1. tetragonal GaNO2Sr [P4/mmm, No. 123], using the SrFeNO2 cell parameters: DFT (PBE) computed band gap 0.00 eV
2. hexagonal C3MoNbW [P-6m2, No. 187], ordered P-6m2 structure with 14% unlike-atom pairs: PET-OMat-S (machine-learned potential) Voigt–Reuss–Hill shear modulus 202.8 GPa, Hill-averaged Young's modulus 504.5 GPa, maximum zone-centre phonon frequency ω_max of the modelled cell 719.4 1/cm, energy difference ΔE with respect to the P3m1 ordered configuration 3.845 meV atom⁻¹